| compound | space group | functional | remark | cell volume per atom [Å3/atom] |
|---|---|---|---|---|
| monoclinic Cd5Hg2MgSe8 | Cm | hybrid DFT (HSE06) | - | 29 |
| cubic GeMn3 | Pm-3n | DFT (LDA) | doubtful | 11 |
| monoclinic LiSe4TiV | Cm | MACE-MPA-0 (machine-learned potential) | - | 21 |
| monoclinic GaHfSi2Ti | Cm | DFT (r2SCAN) | - | 16 |